Simulation summary

[r2SCAN] S-doped SiGe (F-43m, 7.3×10²⁰ cm⁻³, 3.12% of Ge sites substituted), ordered alloy, periodic array of neutral dopants, at the undoped r2SCAN lattice, a competing form, site symmetry 3m (remark: not checked against measurements): ΔE relative to the most stable form with -43m site symmetry = -0.01 eV, mean NN distance dNN of S = 2.481 Å, shortest bond length around S = 2.347 Å, longest bond length around S = 2.883 Å, distance of S from the ideal lattice position = 0.27 Å, magnetic moment per dopant atom = 0.73 Bohr magnetons